Simulation summary

We ran RPBE ΔSCF on r2SCAN+rVV10 geometries on a surface Au atom (bonded to 9 Au, and to Cl of the adsorbate; level with the adsorbate-free surface's top heavy atom; one of 5 alike) beside the adsorbed product of the step MoCl5 → MoCl4* + Cl* on bare Au(111) (coverage 0.86 per nm²) (remark: its lab check passed, but had no case like this; the real surface's full reconstruction is left out; the product may have lower forms) and found that its E_B(Au 4f7/2) (E_F = 0, calibrated to one experimental line) is 83.59 eV and its Au 4f7/2 CLS relative to the substrate component is -0.36 eV.